First-principles data

Compound & Theory & Remark & Result \\
\hline
rhombohedral SnSb2Te4 (0001) with a rhombohedral InF3 (01-12) overlayer & r²SCAN+rVV10 & - & interfacial work of separation 0.0404 J/m²; closest atomic contact across the interface 2.90 Å; interface dipole -0.261 eV \\
cubic VFeSb (110) with a monoclinic Nb2Se (100) overlayer & r²SCAN+rVV10 & this method failed a lab check: work of separation & interfacial work of separation 2.24 J/m² \\
orthorhombic As2O5 (101) with a tetragonal Sn (110) overlayer & r²SCAN+rVV10 & this method failed a lab check: work of separation & interfacial work of separation 1.65 J/m² \\
cubic ZnTe (110) with a cubic TiPtGe (110) overlayer & r²SCAN+rVV10 & - & interfacial work of separation 1.97 J/m²; closest atomic contact across the interface 2.43 Å; interface dipole 0.201 eV \\
Ta (110)/Ti-terminated Ti2AlN (0001) interface & r²SCAN+rVV10 & - & interfacial work of separation 5.11 J/m²; work of adhesion W_ad (at most 2γ_metal) 5.11 J/m²; Young's contact angle 38.1 deg; interfacial separation 2.44 Å \\
P6/mmm LaGa2(10-12) on F-43m ErNiSb(110) & r²SCAN+rVV10 & this method failed a lab check: work of separation & interfacial work of separation 1.72 J/m² \\
hexagonal Si3N4 (10-10) with a perovskite KTaO3 (110) overlayer & r²SCAN+rVV10 & - & interfacial work of separation 1.45 J/m²; closest atomic contact across the interface 1.66 Å; interface dipole -1.67 eV \\
columbite-type CaNb2O6 (100) with a tetragonal Zr3GeO8 (101) overlayer & r²SCAN+rVV10 & - & interfacial work of separation 1.84 J/m²; closest atomic contact across the interface 2.14 Å; interface dipole 3.13 eV \\
Pnma YF3(111) on R-3m TlBiS2(10-11) & r²SCAN+rVV10 & - & interfacial work of separation 0.609 J/m²; closest atomic contact across the interface 2.57 Å; interface dipole 0.349 eV \\
P21 Te2O5(001) on P42/mnm SnO2(100) & r²SCAN+rVV10 & - & interfacial work of separation 1.08 J/m²; closest atomic contact across the interface 2.06 Å \\
P43212 SiO2(001) on P-1 HfZrO4(001) [baddeleyite (001)] & r²SCAN+rVV10 & - & interfacial work of separation 2.82 J/m²; closest atomic contact across the interface 1.62 Å; interface dipole 0.678 eV \\
P21/c Ba2TiO4(001) on Pnnm Bi2O2S(110) & r²SCAN+rVV10 & - & interfacial work of separation 0.747 J/m²; closest atomic contact across the interface 2.31 Å; interface dipole -1.08 eV \\
α-W (111) with a rhombohedral Bi3Se4 (0001) overlayer, fit 4 & r²SCAN+rVV10 & - & interfacial work of separation 2.78 J/m²; closest atomic contact across the interface 2.51 Å; CPD 0.725 eV \\
C2/c Lu2SiO5(10-1) on P42/mnm SnO2(110) & r²SCAN+rVV10 & - & interfacial work of separation 1.48 J/m²; closest atomic contact across the interface 2.06 Å; interface dipole -1.06 eV \\
Fm-3m TiN(100) on P2/c InTaO4(110) & r²SCAN+rVV10 & this method failed a lab check: work of separation & interfacial work of separation 1.55 J/m² \\
cubic La2O3 (110) with a cubic Li2S (110) overlayer & r²SCAN+rVV10 & - & interfacial work of separation 1.18 J/m²; closest atomic contact across the interface 1.89 Å; interface dipole 2.20 eV \\
Fm-3m Ir(111) on P212121 Ag2SiO3(001) & r²SCAN+rVV10 & this method failed a lab check: work of separation & interfacial work of separation 2.02 J/m² \\
R-3m RbHoO2(10-14) on Pnma SrIn2O4(101), fit 2 & r²SCAN+rVV10 & - & interfacial work of separation 1.40 J/m²; closest atomic contact across the interface 2.16 Å; interface dipole -2.91 eV \\
tetragonal LaOF (001) with a t-HfO2 (001) overlayer & r²SCAN+rVV10 & - & interfacial work of separation 1.78 J/m²; closest atomic contact across the interface 2.12 Å; interface dipole 0.437 eV \\
tetragonal Ba2HfS4 (110) with a monoclinic GeS2 (001) overlayer & r²SCAN+rVV10 & - & interfacial work of separation 0.303 J/m²; closest atomic contact across the interface 2.85 Å; interface dipole -0.343 eV \\
tetragonal MnF2 (100) with a t-ZrO2 (001) overlayer, fit 2 & r²SCAN+rVV10 & - & interfacial work of separation 1.28 J/m²; closest atomic contact across the interface 1.98 Å; interface dipole 0.0517 eV \\
cubic SrTiO3 (100) with a hexagonal ScB2 (0001) overlayer, fit 3 & r²SCAN+rVV10 & this method failed a lab check: work of separation & interfacial work of separation 2.74 J/m² \\
hexagonal MoS2 (0001) with a hexagonal GaN (0001)A overlayer & r²SCAN+rVV10 & - & interfacial work of separation 0.634 J/m²; closest atomic contact across the interface 1.59 Å; interface dipole -0.0430 eV \\
orthorhombic YAlO3 (001) with a cubic LaRu2 (110) overlayer & r²SCAN+rVV10 & this method failed a lab check: work of separation & interfacial work of separation 2.06 J/m² \\